Calculated properties

4H-SiC (space group P63mc), Ti–vacancy defect pair (Ti(Si)–V(C)), 4H polytype, charge +1, spin 1/2, on the hexagonal site of C and the quasi-cubic site of Si, about Cs symmetry, nucleus: Si with 4 C at 1.88 to 1.93 Å, 4.79 Å from the atom with the most spin
functional: HSE
remark: the isotropic part lacks core polarization
principal ²⁹Si hyperfine value (smallest in size): -17.8 MHz
principal ²⁹Si hyperfine value (middle in size): -18.4 MHz
principal ²⁹Si hyperfine value (largest in size): -27.7 MHz

diamond cubic Si (space group Fd-3m), Au–C defect pair (Au(Si)–C(Si)), charge -1, spin 1, about C3v symmetry, nucleus: Si with 4 Si at 2.35 to 2.38 Å, 5.51 Å from the atom with the most spin, mean of 3 alike
functional: HSE
remark: the isotropic part lacks core polarization
principal ²⁹Si hyperfine value (smallest in size): -4.01 MHz
principal ²⁹Si hyperfine value (middle in size): -4.02 MHz
principal ²⁹Si hyperfine value (largest in size): -5.51 MHz

beta-Si3N4 (space group P63/m), interstitial Pt, charge +1, spin 1/2, about Ci symmetry, nucleus: Si with 4 N at 1.73 to 1.78 Å, 3.45 Å from the atom with the most spin, mean of 4 alike
functional: HSE
remark: the isotropic part lacks core polarization
principal ²⁹Si hyperfine value (smallest in size): 1.97 MHz
principal ²⁹Si hyperfine value (middle in size): 2.42 MHz
principal ²⁹Si hyperfine value (largest in size): 3.10 MHz

low quartz (SiO2), Hf–O defect pair (Hf(Si)–O(i)), charge -1, spin 1/2, about C1 symmetry, nucleus: Si with 4 O at 1.59 to 1.63 Å, 2.96 Å from the atom with the most spin
functional: HSE
remark: the isotropic part lacks core polarization
principal ²⁹Si hyperfine value (smallest in size): 0.40 MHz
principal ²⁹Si hyperfine value (middle in size): 1.64 MHz
principal ²⁹Si hyperfine value (largest in size): 1.69 MHz

sinoite (Si2N2O), interstitial H (H(i)), charge 0, spin 1/2, about Cs symmetry, nucleus: Si with 1 O at 1.62 Å and 3 N at 1.72 to 1.73 Å, 3.32 Å from the atom with the most spin, mean of 2 alike
functional: HSE
remark: this charge is never the stable one; the isotropic part lacks core polarization
principal ²⁹Si hyperfine value (smallest in size): 0.06 MHz
principal ²⁹Si hyperfine value (middle in size): 1.14 MHz
principal ²⁹Si hyperfine value (largest in size): 1.28 MHz

m-ZrO2, Si on the Zr site (Si(Zr)), charge +1, spin 1/2, about C1 symmetry, nucleus: Si with 4 O at 1.62 to 1.70 Å, part of the defect, 3.35 Å from the atom with the most spin
functional: HSE
remark: the isotropic part lacks core polarization
principal ²⁹Si hyperfine value (smallest in size): 0.12 MHz
principal ²⁹Si hyperfine value (middle in size): 1.28 MHz
principal ²⁹Si hyperfine value (largest in size): 1.32 MHz

zinc-blende SiGe (space group F-43m), Cu on Si's site, an ordered alloy, charge 0, spin 1/2, about Cs symmetry, nucleus: Si with 4 Ge at 2.39 to 2.41 Å, 6.04 Å from the atom with the most spin, mean of 2 alike
functional: HSE
remark: not the lowest state that a search found; not HSE06's ground state; probably depends on the cell's size; a mean over unlike nuclei or directions; sensitive to the k-mesh; rough, as it's sensitive to the k-mesh; the isotropic part lacks core polarization
principal ²⁹Si hyperfine value (smallest in size): -5.92 MHz
principal ²⁹Si hyperfine value (middle in size): -6.13 MHz
principal ²⁹Si hyperfine value (largest in size): -15.5 MHz